Simulation summary

DFT-r2SCAN run on HfZrO (P21/c) finished: elastic constant (C11) = 325 GPa, elastic constant (C12) = 103 GPa, elastic constant (C13) = 97.2 GPa, elastic constant (C22) = 313 GPa, elastic constant (C23) = 102 GPa, elastic constant (C33) = 326 GPa
r2SCAN+U run on BaNdFe2O5 (Pmma) finished: elastic constant (C44) = 47.9 GPa, elastic constant (C55) = 45.8 GPa, elastic constant (C66) = 106 GPa
DFT-r2SCAN run on tetragonal PtMn₃ (I4/mmm) finished: elastic constant (C11) = 180 GPa, elastic constant (C12) = 88.5 GPa, elastic constant (C13) = 99.9 GPa, elastic constant (C33) = 178 GPa, elastic constant (C44) = 104 GPa, elastic constant (C66) = 101 GPa
r2SCAN+rVV10 run on triclinic C₁₅H₂₄N₂O₄ (P1) finished: elastic constant (C11) = 30.4 GPa, elastic constant (C12) = 13.2 GPa, elastic constant (C13) = 8.2 GPa, elastic constant (C22) = 48.9 GPa, elastic constant (C23) = 5.7 GPa, elastic constant (C33) = 19.0 GPa
r2SCAN+U run on La4NiCo3O12 (P-1) finished: elastic constant (C45) = 1.4 GPa, elastic constant (C46) = -3.0 GPa, elastic constant (C56) = 1.9 GPa
r2SCAN+U run on hureaulite (Mn₅(HPO₄)₂(PO₄)₂·4H₂O) finished: elastic constant (C44) = 48.4 GPa, elastic constant (C55) = 39.7 GPa, elastic constant (C66) = 37.1 GPa, elastic constant (C15) = 10.8 GPa, elastic constant (C25) = -7.6 GPa, elastic constant (C35) = 4.1 GPa
DFT-r2SCAN run on TiGaGe (Cmcm) finished: elastic constant (C11) = 212 GPa, elastic constant (C12) = 67.3 GPa, elastic constant (C13) = 107 GPa, elastic constant (C22) = 163 GPa, elastic constant (C23) = 59.1 GPa, elastic constant (C33) = 234 GPa
DFT-r2SCAN run on orthorhombic CuSm₂As₃O (Pnma) finished: elastic constant (C11) = 155 GPa, elastic constant (C12) = 54.7 GPa, elastic constant (C13) = 54.1 GPa, elastic constant (C22) = 174 GPa, elastic constant (C23) = 59.1 GPa, elastic constant (C33) = 157 GPa